Calculated properties

Within r²SCAN+rVV10, the band of the Si-O stretch of O bonded to two Hf and Si (one mode per cell) at the reacting site after the step O-H* + SiMe3(NMe2) → O-SiMe3* + HNMe2 on hydroxylated monoclinic HfO2(-111), with 2.3 terminal OH and 2.3 bridging OH per nm² (1.3 nm² cell) (remark: not checked against measurements; the product may have lower forms) is found to have an IR intensity per cell with the field normal to the surface of 220 km/mol.

Within r²SCAN ΔSCF on r²SCAN+rVV10 geometries, a C atom (bonded to 2 H and 2 C) of intact adsorbed EtCOOH on hydroxylated monoclinic ZrO2(-111), with 4.5 bridging OH per nm² (coverage 0.75 per nm²) (remark: not checked against measurements; at best metastable, as a reacted form is lower; a bond of the surface opens) is found to have a core-level C 1s binding-energy shift (relative to C bonded to 2 H and 2 C in gaseous EtCOOH) of -1.21 eV, an initial-state part of the C 1s shift (relative to C bonded to 2 H and 2 C in gaseous EtCOOH) of -0.07 eV and a final-state (screening) part of the C 1s shift (relative to C bonded to 2 H and 2 C in gaseous EtCOOH) of -1.14 eV.

Within LAK on r²SCAN geometries, an O atom (bonded to 2 Ga and 1 Zn; 3.88 Å from the defect) at an O vacancy (charge +2; the missing O was bonded to 2 In and 1 Zn; nearest metals In at 1.7 Å, In at 2.4 Å, Zn at 2.8 Å, Ga at 3.1 Å and Zn at 3.5 Å) in amorphous In-Ga-Zn oxide (In:Ga:Zn = 2:1:2) (remark: such values missed their lab check; a learned potential made the glass) is found to have an electric quadrupole coupling constant C_Q of the O-17 nucleus of 3.76 MHz.

amorphous indium gallium oxide with an atomic In:Ga ratio of 1:2 (defect-free, quenched sample 4) was studied in LAK ΔSCF on r²SCAN geometries (remark: such values missed their lab check; a learned potential made the glass), where its change in the mean O 1s − In 3d binding energy difference relative to crystalline In2O3 equals 0.16 eV and its Δ(ΔBE) vs. crystalline β-Ga2O3 (mean O 1s BE minus mean Ga 2p BE) equals -0.28 eV.

the reaction Ru(dmpd)2* → Ru(dmpd)* + dmpd* on Ru(10-15) precovered with 5.9 O per nm² (1.69 nm² cell, dmpd: 2,4-dimethylpentadienyl) was studied in RPBE//rev-vdW-DF2 (remark: the layer rearranges into a higher form than its reference, and a lower one may exist; the search may have missed a lower arrangement of the layer; only an estimate, as no saddle converged; it binds differently on the clean surface; DFT didn't follow the whole path; the clean surface's value is doubtful; the top lies below the separated reactants or products), where its ETS(covered) − ETS(clean), both relative to the gas phase equals 2.26 eV.

Within HSE06 on r²SCAN geometries, an In atom (neighbours O at 2.07, 2.08 and 2.15 Å; nearest metal Ga at 2.93 Å; 1.99 Å from the defect) with the most spin in its sphere at an O vacancy with one H 2.5 Å away (charge 0; as H on metal; the missing O was bonded to 1 In, 1 Ga and 1 Zn; the metals nearest to the vacant site are In at 2.0 Å, Zn at 2.2 Å, In at 2.6 Å, Ga at 3.1 Å and Zn at 3.1 Å) in a-InGaZnO4 (low density, 5.24 g/cc) (remark: not checked against measurements; a learned potential made the glass; this method's Ga and In couplings were 30 to 70% too small in two measured radicals; the isotropic part lacks core polarization; this form is never the stable one in HSE06) is found to have a ¹¹⁵In hyperfine tensor average (Axx + Ayy + Azz)/3 of 4288 MHz, a ¹¹⁵In hyperfine coupling tensor principal component (smallest in magnitude) of 4162 MHz, an A_mid(¹¹⁵In) (hyperfine principal value of intermediate magnitude) of 4164 MHz and a ¹¹⁵In hyperfine interaction along the principal axis of strongest coupling of 4537 MHz.

Within r²SCAN-D4//ωB97X-D3(BJ), the reaction of ScClF2 with HF to form ScF3 and HCl in the gas phase (remark: the same calculation in ωB97M-V missed its lab check on transition metals' reaction enthalpies) is found to have a heat of reaction ΔH at 298 K of -17.2 kJ/mol.

the wet-etch step in which HCl in water breaks the Ga-N bond of the GaN cluster model GaCl2(H2O)-NH2 (3 further explicit waters, etchant at 1 mol/L, its parts already together, a path on which the metal first binds the new group) was studied in LC-ωPBE-D3(BJ)/SMD//B3LYP-D4 (remark: this method missed its lab check; the change with temperature is unreliable; the metal has fewer neighbors than in many solids, so may react far more easily than its film; the metal may hold too few waters; ωB97M-V's barriers on metals are below measured ones), where its per-bond log10 TST rate (rate in s⁻¹) for 1 M preassociated etchant at T = 80 °C equals 6.0.

MgZnO2 (Pmc21) with 12.5% of the Zn sites occupied by Ga (2.6×10²¹ cm⁻³) (ordered alloy, periodic array of neutral dopants, at the undoped r2SCAN lattice, no spin-orbit coupling) was studied in HSE06 on r²SCAN geometries (remark: not checked against measurements), where its Fermi level referenced to the CBM in the charged, jellium-compensated undoped cell with as many conduction electrons equals 1.692 eV.

Rh_Ga in hexagonal GaN (charge 0, spin 1, about C3v symmetry, nucleus: Ga with 4 N at 1.94 to 1.95 Å, 6.39 Å from the atom with the most spin, mean of 6 alike) was studied in r²SCAN on HSE06 geometries (remark: the isotropic part lacks core polarization; in a test radical the isotropic part was over 25% off the all-electron value), where its isotropic hyperfine parameter a(⁶⁹Ga) equals 3.54 MHz and its Ga-69 dipolar hyperfine constant A_dip (A∥ = A_iso + 2A_dip) equals 0.32 MHz.

Within r²SCAN+rVV10 + transition-state theory with a kT/h prefactor, a Si dangling bond (backed by three O) near the interface of SiO2 on Si0.5Ge0.5(001) strained to Si (3.6 Å into the amorphous SiO2 from interface 2, total charge 0, reaction: Si-H + NH3 → Si-NH2 + H2) (remark: one path at one site in one model; the reactants have a lower arrangement; not checked against measurements) is found to have an order of magnitude, log10(k/s⁻¹), of the forward rate with zero-point vibrational energy correction at 125 °C of -2.3 and an order of magnitude, log10(k/s⁻¹), of the forward rate with zero-point vibrational energy correction at 400 °C of 4.1.

AlCl dissociation (AlCl* → Al* + Cl*) on RhAl(110), Al/Rh terminated, at an O precoverage of 8.9 per nm² (1.01 nm² cell) was studied in optB88-vdW//rev-vdW-DF2 (remark: this method puts whole depositions too far uphill; the surface itself rearranges; the layer rearranges into a higher form than its reference, and a lower one may exist; may include a further rebuilding of the surface), where its energy of reaction with all species adsorbed separately equals 0.57 eV.

The band of the Hf-O stretch of OH bonded to Hf (mixed with the bend of OH bonded to Hf; the lower in wavenumber of 2 such; 2 modes per cell) at the reacting site before the step Hf-O-H* + HfCl4 → Hf-O-HfCl3* + HCl (earlier: HfCl4 binds at O-H and loses Cl as HCl, then H2O replaces the grafted group's Cl with OH, releasing HCl (three times)) on α-cristobalite SiO2(101) surface with 4.9 single silanol groups per nm² (1.6 nm² cell) was studied in r²SCAN+rVV10 (remark: such values missed their lab check in r2SCAN+rVV10), where its harmonic wavenumber of the lowest mode in the band equals 536 1/cm, its highest harmonic frequency in the band equals 551 1/cm, its harmonic frequency ω seen with the IR field perpendicular to the surface plane equals 538 1/cm and its harmonic vibrational wavenumber for polarisation in the surface plane equals 546 1/cm.

the gas-phase ion-pair formation e⁻ + SiF2(OSiMe3) → SiF(OSiMe3)⁺ + F⁻ + e⁻ was studied in CCSD(T)//ωB97X-D3(BJ) (remark: not checked against measurements), where its thermochemical onset at 0 K equals 10.35 eV.

the aqueous cleavage of the Ge-Ge bond of GeH2(OH)-GeH3 (a cluster model of germanium) by water (helped by H3PO4) (3 further explicit waters, etchant at 1 mol/L, direct path with no adduct) was studied in ωB97M-V/SMD//B3LYP-D4 (remark: this method missed its lab check; the change with temperature is unreliable; ωB97M-V's barriers for Ge and SiGe are far above those from measured etch rates), where its ΔG‡ at 80 °C (maximum rise in G from the reactants or any prior minimum) equals 165.2 kJ/mol, its lg(k/s⁻¹) per bond from Eyring theory at 80 °C and c(etchant) = 1 mol/L equals -11.6, its ΔG‡ at 160 °C (maximum rise in G from the reactants or any prior minimum) equals 180.9 kJ/mol and its lg(k/s⁻¹) per bond from Eyring theory at 160 °C and c(etchant) = 1 mol/L equals -8.9.

CH3CHOH adsorbate on Ir(111) predosed with 1.9 hfac per square nanometre (1.61 nm² cell, hfac: hexafluoroacetylacetonate) was studied in rev-vdW-DF2, where its adsorbate net charge from Bader charge analysis equals 0.07 e, its ΔWF on adsorption equals -0.28 eV and its highest adsorbate normal-mode frequency (harmonic approximation) equals 3084 1/cm.

Within r²SCAN-D4//ωB97X-D3(BJ), the reactant complex of the gas-phase oxidative addition CuCp + SiH2Cl2 → CuH(SiHCl2)Cp (singlet) (remark: not checked against measurements) is found to have a ΔH_298 with respect to the isolated reactants of -102.6 kJ/mol.

Within rev-vdW-DF2//r²SCAN+rVV10, acetic acid adsorbed on AlN(10-10), with one NH2 on each top Al and one H on each top N (coverage 1.08 per nm², intact) (remark: not checked against measurements; at best metastable, as a reacted form is lower in r2SCAN+rVV10) is found to have an adsorption energy (negative if bound) of -0.60 eV.

Cl_As in AlGa7As8 [#216] (an ordered alloy, on the 16e site with 4 Ga neighbours at a mean 2.46 Å, in the growth that favours it most, with chemical potentials relative to the elements of -2.26 eV for Cl and -0.9 eV for As) was studied in r²SCAN with HSE06 band edges (remark: not checked against measurements), where its formation energy E_f of the defect with charge +2 for a Fermi level at the top of the valence band equals 0.72 eV, its formation energy E_f of the defect with charge 0 for a Fermi level at the top of the valence band equals 2.90 eV and its formation energy with the Fermi level at midgap equals 2.21 eV.

Within r²SCAN+rVV10, one NH3 molecule in boron-doped amorphous silica (4 B per 15 Si, Si30B8O72 supercell) (at one cell's bottleneck, in a ring of 7 Si and 7 O atoms, centred 1.27 Å from the nearest atom of the undisturbed glass, closest contact H to O 1.86 Å) (remark: the glass is a bond-switching model; a lower path may be missing) is found to have a hop length d over the migration barrier of 2.5 angstrom, a maximum displacement of any glass atom between the initial and final states of the hop of 1.3 angstrom, an energy barrier for that single jump from its higher-energy side at coarser settings of 0.28 eV and an Em of that single hop from its lower-energy site (coarser settings) of 0.30 eV.

Within PBE0-D3(BJ)/SMD//B3LYP-D4, the aqueous cleavage of the Ga-O bond of Ga(OH)2(H2O)-OGa(OH)2(H2O) (a cluster model of Ga2O3) by two HF (3 further explicit waters, etchant at 1 mol/L, its parts already together, a path on which the metal first binds the new group) (remark: this method missed its lab check; the change with temperature is unreliable; the metal has fewer neighbors than in many solids, so may react far more easily than its film; the metal may hold too few waters; ωB97M-V's barriers on metals are below measured ones; forms with a further bridge, which can be much lower, were left out) is found to have a per-bond log10 TST rate (rate in s⁻¹) for 1 M preassociated etchant at T = 80 °C of 6.8.

Sn-doped GaN (P63mc, 1.39% of N sites substituted, 6.1×10²⁰ cm⁻³) (periodic array of neutral dopants, at the undoped r2SCAN lattice) was studied in r²SCAN (remark: not checked against measurements), where its mean linear strain ε_lin if the fixed-cell constraint were released equals 0.498 %, its relative change in lattice parameter c on relaxing the cell equals 0.637 %, its lattice strain perpendicular to the c axis upon cell relaxation equals 0.429 %, its doping-induced linear strain coefficient β (ε = βN) equals 8.16 Å3 and its calculated band gap change due to dopant-induced lattice strain alone equals -0.107 eV.

the reaction CH3CH(CH3)CH3* → CH3CH(CH2)CH3* + H* on Al/Ru-terminated RuAl(110) was studied in rev-vdW-DF2, where its breaking C-H bond distance at the TS equals 1.58 angstrom, its imaginary frequency of the transition state (magnitude, rigid slab) equals 925 1/cm, its net Bader charge on the adsorbate in the activated complex equals -0.20 e and its zero-point energy correction to the forward activation energy equals -0.15 eV.

Within BEEF-vdW on rescaled rev-vdW-DF2 geometries, interstitial H beneath the TiN(100) surface (1.4 H atoms/nm², most stable site up to 2.15 Å deep) (remark: the same calculation in rev-vdW-DF2 missed its lab check on pure metals) is found to have a hydrogen absorption energy E_abs referenced to gas-phase 1/2 H2 (negative values are exothermic) of 2.08 eV.